First-principles data

According to HSE06 ΔSCF on r2SCAN+rVV10 geometries, a surface N atom (bonded to 3 Si, and to Hf of the adsorbate; level with the adsorbate-free surface's top heavy atom) beside reacted HfCp(NMe2)3 (split into C11H22HfN3 (on N and Si) and H (on N)) on bare β-Si3N4(0001) (coverage 0.67 per nm²) (remark: its lab check passed, but had no case like this; the surface is metastable, as it has a lower form; other products may be lower) has a core-level N 1s binding energy (from the vacuum level of the adsorbate-free surface, calibrated to one measured line) of 402.71 eV and a core-level N 1s binding-energy shift (relative to the substrate's own line) of 0.05 eV.
According to PBEsol ΔSCF on r2SCAN+rVV10 geometries, an N atom (in C9H17N2Zr; bonded to 2 C and Zr, and to Hf of the surface; one of 2 alike) of the adsorbed product of the step O-H* + ZrCp(NMe2)3 → O-Zr(C5H5)(NMe2)2* + HNMe2 on hydroxylated monoclinic HfO$_2$(001) surface (7.6 bridging OH/nm²) (coverage 0.95 per nm²) (remark: its lab check passed, but had no case like this; the product may have lower forms) has a core-level N 1s binding energy (from the vacuum level of the adsorbate-free surface, calibrated to one measured line) of 402.89 eV.